Q: What does r2SCAN molecular dynamics give for one impact of a neutral 50 eV Ar atom on rearranged configuration of F- and NH-bearing amorphous Si3N4 (incident at 30° from the normal, on a line that passes 1.59 Å from H 1.0 Å below the top and 1.66 Å from N 1.8 Å below the top, slab at 0 K, at the moment of the greatest force on the projectile) (remark: the slab is thin for this impact; one trajectory, not a mean; a learned potential made the glass)?
A: The projectile depth below the topmost host atom (negative if above) is 1.31 Å.

Task: estimate the r2SCAN molecular dynamics result for one impact of a neutral 35 eV Ar atom on GaN(0001) with 75% of a monolayer of Cl, counted per top Ga atom (incident along the normal, aimed at a point 0.1 Å from the highest atom, which is Cl, on a line that passes 0.13 Å from Cl 2.1 Å above the top and 0.40 Å from Ga at the top, slab at 0 K, depths below the host's highest atom, negative above it) (remark: one trajectory, not a mean).
Answer: projectile depth at 1 fs -5.77 Å, projectile depth at 6 fs -5.12 Å, projectile depth at 11 fs -4.47 Å, projectile depth at 16.3 fs -3.83 Å, projectile depth at 21.5 fs -3.34 Å and projectile depth at 26.1 fs -3.14 Å

Q: What does r2SCAN molecular dynamics give for one impact of a neutral 15 eV Ar atom on Mo(110)-(2×1)-O, 0.5 ML O in threefold hollow sites (incident along the normal, on a line that passes 0.97 Å from Mo 0.1 Å below the top and 1.70 Å from Mo at the top, slab at 0 K, depths below the host's highest atom, negative above it) (remark: one trajectory, not a mean)?
A: The projectile depth at 52.7 fs is -1.25 Å, the projectile depth at 67.5 fs is -1.76 Å, the projectile depth at 81 fs is -2.34 Å, the projectile depth at 94.1 fs is -2.93 Å, the projectile depth at 107 fs is -3.52 Å and the projectile depth at 119.9 fs is -4.10 Å.

Q: What does r2SCAN molecular dynamics give for one impact of a neutral 25 eV Ar atom on AlN(0001) fully capped at the top Al atoms by NH2 (three in four) and NH3 (one in four) (incident along the normal, aimed at a point 0.1 Å from the highest Al atom, on a line that passes 0.75 Å from H 0.6 Å above the top and 0.90 Å from H 0.5 Å above the top, slab at 0 K, depths below the host's highest atom, negative above it) (remark: one trajectory, not a mean)?
A: The projectile depth at 96.9 fs is -0.24 Å, the projectile depth at 127.6 fs is -0.69 Å, the projectile depth at 150.6 fs is -1.31 Å, the projectile depth at 187.1 fs is -2.54 Å and the projectile depth at 203.1 fs is -3.15 Å.

Task: estimate the r2SCAN molecular dynamics result for one impact of a neutral 15 eV Ar atom on rearranged amorphous Al2O3 with F (incident along the normal, on a line that passes 1.32 Å from F 0.7 Å above the top and 1.45 Å from Al 0.5 Å below the top, slab at 0 K, depths below the host's highest atom, negative above it) (remark: one trajectory, not a mean; a learned potential made the glass).
Answer: projectile depth at 47 fs -0.45 Å, projectile depth at 59.9 fs -0.12 Å, projectile depth at 100.2 fs -0.22 Å, projectile depth at 136.2 fs -0.98 Å, projectile depth at 154.2 fs -1.44 Å and projectile depth at 190.2 fs -2.40 Å

Q: What does r2SCAN molecular dynamics give for one impact of a neutral 50 eV Ar atom on pristine TiN(100) (incident at 75° from the normal, on a line that passes 1.24 Å from N at the top and 1.97 Å from Ti 0.2 Å below the top, slab at 0 K, depths below the host's highest atom, negative above it) (remark: one trajectory, not a mean)?
A: The projectile depth at 153.2 fs is -4.28 Å.

Q: What does r2SCAN molecular dynamics give for one impact of a neutral 25 eV Ar atom on uncovered (-111) face of HfO2 in the monoclinic phase (incident at 75° from the normal, on a line that passes 1.67 Å from Hf 0.9 Å below the top and 1.94 Å from O 0.4 Å below the top, slab at 0 K, depths below the host's highest atom, negative above it) (remark: one trajectory, not a mean)?
A: The projectile depth at 1.2 fs is -3.15 Å, the projectile depth at 7.1 fs is -2.98 Å, the projectile depth at 13 fs is -2.81 Å, the projectile depth at 18.9 fs is -2.64 Å, the projectile depth at 24.8 fs is -2.47 Å and the projectile depth at 30.7 fs is -2.30 Å.

Task: estimate the r2SCAN molecular dynamics result for one impact of a neutral 25 eV Ar atom on α-quartz SiO2(0001) with 9.7 geminal silanols per nm², after 6.3 exchanges per nm² of OH for Cl (incident along the normal, on a line that passes 1.52 Å from Cl 0.7 Å above the top and 1.33 Å from O 2.2 Å below the top, slab at 0 K, depths below the host's highest atom, negative above it) (remark: one trajectory, not a mean).
Answer: projectile depth at 478.9 fs -3.13 Å

Task: estimate the r2SCAN molecular dynamics result for one impact of a neutral 35 eV Ar atom on Cl/Si(100) at a coverage of 10.2 atoms/nm² (starting from the clean p(2×2) buckled-dimer surface) (incident along the normal, on a line that passes 1.55 Å from Cl 0.7 Å below the top and 1.81 Å from Cl 1.9 Å below the top, slab at 0 K, depths below the host's highest atom, negative above it) (remark: one trajectory, not a mean).
Answer: projectile depth at 1 fs -2.65 Å, projectile depth at 6 fs -2.00 Å, projectile depth at 11 fs -1.35 Å, projectile depth at 16.1 fs -0.71 Å, projectile depth at 21.5 fs -0.07 Å and projectile depth at 27.4 fs 0.56 Å